Simulation summary

ottemannite tin sesquisulfide(010) slab (Pnma), slab thickness = 7.6 Å / PBE / conduction band minimum below the vacuum level 3.90 eV [observed: Sn2S3 (Pnma): electron affinity 3.56 eV (single crystal, 300 K, XPS and IPES)]
niobium pentoxide(010) slab (Pmmn), slab thickness = 12.9 Å / PBEsol / surface energy 0.71 J m⁻²
YPb2VO6 (Amm2), (010) surface, 9.3 Å film / PBEsol / mean distance to the closest neighbouring atom 1.970 angstrom / z_max − z_min of the slab's atomic positions 8.469 angstrom / closest atom–atom distance 1.633 angstrom
MoTiNH(11-20) slab (R3m), slab thickness = 5.9 Å / PET-OMat-S (machine-learned potential) / surface energy 2.13 J m⁻²
Cs2GeF6 (Fm-3m), (110) surface, 13.0 Å film / PBE / ionisation energy 8.00 eV
titanium dioxide, slab cut parallel to the (001) plane, approximately 14 Å thick, with Se on the outermost O sites / PBEsol / ionisation energy 6.66 eV
CoPtCu5 (Cm), (010) surface, 5.2 Å film / r²SCAN+rVV10 / density of electronic states g(E) within roughly 0.2 eV on either side of the Fermi level 0.399 states/eV per atom / spin polarization near the Fermi level -16.14 % / maximum local spin moment 1.987 Bohr magnetons
GaAl3PAs2Sb (Cm) / PET-OMat-S (machine-learned potential) / shear modulus (VRH average) 36.75 GPa / modulus of elasticity (Hill average) 92.16 GPa / highest zone-center phonon frequency of the computed cell 373.6 cm⁻¹ / energy of mixing ΔE_mix (reference states: Ga4PAs2Sb and Al4PAs2Sb, both in space group P-42m) 0.737 meV/atom / ν (Hill average) 0.254 / theoretical Vickers hardness (Hv, empirical model) 5.549 GPa